Simulation summary

AlLiS$_2$ (space group R3m), (11$\bar{2}$0) surface plane, film 7.5 angstroms in thickness by PBEsol -> electron affinity 3.62 eV